First-principles data

DFT (r2SCAN) gives W3Ir (P63/mmc, no. 194) a magnetic moment of 0.00 μ_B/atom. r²SCAN+D4 gives PtAuTe2 (R3m) a magnetic moment of 0.00 μ_B/atom.